Computed values

Mn3Ir4Ga intermetallic in Pmmm, No. 47 was studied in PBEsol+DMFT, where its max. long-lived d moment (PM state) equals 2.836 μB and its max. instantaneous d moment equals 3.190 μB.